DFT results

A (001) film of CoNi2Al2 (about 7 Å thick (on the ordered crystal's own axes)) was studied in PBEsol+SOC, where its DOS within ~0.2 eV of EF equals 0.664 states/eV per atom. Within DFT-PBEsol, a mercury dopant on an indium site in tetragonal barium indium oxide (space group P4/mmm, no. 123) (1 in 8) (remark: doubtful: the moment doesn't fit the electron count, so bands are partly filled on this k-mesh) is found to have a total magnetization of the cell of 0.826 μ_B and a largest on-site spin moment of 0.164 μ_B. A (110) slab of cubic NiY₂Zn (space group Fm3̄m, no. 225) (4.8 Å film) was studied in DFT-r2SCAN, where its E_surf equals 1.1 J/m^2. Within DFT-r2SCAN, a neutral silicon-on-germanium antisite defect in trigonal CGeSi (space group P3̄m1, no. 164) (24-atom cell) is found to have an avg. 1NN radial relaxation around the defect (+ outward, − inward) of -0.061 angstrom and a maximum host-atom displacement of 0.088 angstrom. A neutral oxygen vacancy defect (site 1 of 4) in rhombohedral Cd₃MgO₆Zn₂ (space group R3, no. 146) (24-atom cell) was studied in DFT-r2SCAN, where its avg. 1NN radial relaxation around the defect (+ outward, − inward) equals -0.217 angstrom and its maximum host-atom displacement equals 0.291 angstrom. Within MS1, orthorhombic GePt₄Sc₂Si (space group Amm2, no. 38) is found to have a DOS within ~0.4 eV of EF of 0.283 states/eV per atom and a mixing energy relative to ScPt₂Si and ScPt₂Ge in the Cmcm structure of 1.828 meV/atom. cubic Cu₂Ti (space group Fd3̄m, no. 227) was studied in DFT (LDA), where its DOS within ~0.4 eV of EF equals 1.246 states/eV per atom, its spin polarization near the Fermi level equals 30.02 % and its largest on-site spin moment equals 0.972 μ_B. monoclinic AuGa₂MgSrZn (space group C2/m, no. 12) was studied in DFT-r2SCAN, where its ρ equals 6.784 g cm⁻³, its mean nearest-neighbour distance equals 2.728 angstrom, its length of lattice vector a equals 16.71 angstrom, its b equals 4.433 angstrom, its lattice parameter c equals 7.620 angstrom and its ∠(a, c) of the conventional cell equals 117.0 degrees. monoclinic Cd₉Hg₆Se₁₃Te₂ (space group Cm, no. 8) (close pair) was studied in DFT-r2SCAN, where its pair interaction energy E_int (negative values indicate attraction) equals -0.074 eV. A (001) slab of tetragonal Ag₃Pd₄ (space group I4/mmm, no. 139) (14.0 Å film) was studied in DFT-r2SCAN, where its WF equals 4.3 eV. Within MVS, neutral interstitial titanium in monoclinic BiTi₃ (space group C2, no. 5) (32-atom cell) is found to have a DOS within ~0.4 eV of EF of 0.969 states/eV per atom. Within TASK, neutral interstitial chlorine in trigonal BiCl₆CsMn (space group P312, no. 149) (27-atom cell) is found to have a total magnetization of the cell of 14 μ_B and a largest on-site spin moment of 4.632 μ_B. Within r²SCAN+rVV10, Si substituting for Bi in MnBiSe2I (space group C2/m) (16.7% Si) (remark: not the ground state) is found to have a total magnetization of the cell of 29 μ_B and a largest on-site spin moment of 4.580 μ_B. A selenium dopant on a boron site (site 4 of 4) in triclinic B₄CrW₃ (space group P1, no. 1) (1 in 16) was studied in r²SCAN+SOC (remark: doubtful: it includes the strain energy of another functional's geometry), where its substitutional energy equals 5.2 eV. Within DFT-r2SCAN, a neutral germanium-on-gallium antisite defect in trigonal Ga₃Ge₂RuY₃ (space group P31m, no. 157) (27-atom cell) is found to have a DOS within ~0.4 eV of EF of 0.268 states/eV per atom. Within DFT-r2SCAN, monoclinic Pb₄S₄Se₃Sn₄Te (space group Cm, no. 8) (remark: doubtful: the cells may differ in a second way, such as a distortion that only some of them made, so their differences needn't come from the stated change) is found to have a mixing energy relative to PbSnSSe and PbSnSTe in the R3̄m structure of 0.975 meV/atom. The (010) surface of Cs2AgCuO4 (space group Amm2) (13.0 Å film) was studied in DFT-r2SCAN, where its computed bandgap energy equals 1.0 eV. A film with its surfaces parallel to the (100) planes of Ag₄Mg₂Sr (about 11 Å thick (on the ordered crystal's own axes)) was studied in DFT-HSE06, where its computed bandgap energy equals 0.0 eV. Within DFT-PBEsol, a germanium dopant on an oxygen site (next to 1 Mg and 2 Mo) in wolframite-type magnesium molybdate (1 in 16) (remark: doubtful: two programs disagree under PBEsol) is found to have a substitutional energy of 6.0 eV. Within DFT-HSE06, a (010) slab of orthorhombic AlPt₅ (space group Cmmm, no. 65) (5.8 Å film) is found to have a DOS within ~0.2 eV of EF of 0.457 states/eV per atom. Within DFT-PBEsol, the (101) surface of α-TeO2 (space group P41212) (12.2 Å film) is found to have an E_vac − E_CBM of 3.5 eV. Within HISS, orthorhombic Al₄Cu₃Pt₅Ru₂ (space group Amm2, no. 38) is found to have a DOS within ~0.4 eV of EF of 0.342 states/eV per atom. Ca2W2N5 (space group C2/m) was studied in DFT-PBEsol, where its lowest zone-center optical phonon frequency (negative if imaginary) equals 78.96 1/cm. Within optB86b-vdW, a lutetium dopant on a lanthanum site in rhombohedral LaO₆Sc₃ (space group R3, no. 146) (1 in 4) is found to have a computed largest Eg near the Fermi energy of 4.214 eV and a computed HOMO-LUMO energy gap ΔEHL of 4.214 eV.